Simulation summary

- anatase TiO2, Al-on-Ti substitution (AlTi), charge 0, spin 1/2, about Cs symmetry, nucleus: Ti with 6 O at 1.84 to 2.07 Å, 2.07 Å from the atom with the most spin: DD-PBE0 on HSE06 geometries (remark: a lower, rearranged state exists) ⁴⁷Ti isotropic hyperfine coupling constant 3.04 MHz, dipolar hyperfine constant T for ⁴⁷Ti (A∥ = a_iso + 2T) -0.20 MHz, e²qQ/h of ⁴⁷Ti 18.0 MHz, spin density integrated over the atom's Voronoi cell -0.024 electrons